Computed values

Calculations on scandium pyrogermanate (Sc2Ge2O7) (Fd-3m) with HSE yield a computed least direct gap of 5.71 eV.
With HSE, we obtain for LiZnAlAs2 (P-4m2) a computed least direct gap of 1.59 eV and a computed band gap with spin-orbit coupling of 1.49 eV.
In the lab, RbAu (CsCl type, Pm-3m) shows a density of 6.78 g/cm³. With HSE, we obtain for RbAu (P63/mmc) a computed least direct gap of 3.26 eV, a computed band gap with spin-orbit coupling of 3.20 eV, a density of 4.15 g/cm³ and an energy above competing phases of 92 meV/atom.
With HSE, we obtain for GdY2Sc2ZrO12 (Cm) a computed least direct gap of 5.09 eV.
With HSE, we obtain for Cs2NaYH6 (Fm-3m) a computed least direct gap of 4.01 eV and a density of 3.19 g/cm³.
With HSE, we obtain for W7Sb8Se14 (P3) a computed least direct gap of 0.99 eV and a computed band gap with spin-orbit coupling of 0.79 eV.
With r²SCANh, we obtain for Ba3Mg4Ge4 (Immm) a computed least direct gap of 0.26 eV, a computed band gap with spin-orbit coupling of 0.08 eV, a density of 4.56 g/cm³ and an energy above competing phases of 56 meV/atom.
With HSE, we obtain for HoCuZn2O4 (P-3m1) (remark: 4f levels left out) a computed least direct gap of 3.55 eV.
Calculations on B3AsP2 (Cmc21) with HSE yield a computed least direct gap of 1.80 eV and a computed band gap with spin-orbit coupling of 1.77 eV.
When Hg2Nb2O7 (Fd-3m) is measured, the band gap is 1.8 eV (n-type electrode). With HSE, we obtain for Hg2Nb2O7 pyrochlore a computed least direct gap of 2.63 eV and a computed band gap with spin-orbit coupling of 1.97 eV.
Calculations on NaCaHO (P21/m) with HSE yield a computed least direct gap of 5.22 eV.
With HSE, we obtain for Ca3SnO (P63/mmc) a computed least direct gap of 0.80 eV and a computed band gap with spin-orbit coupling of 0.71 eV.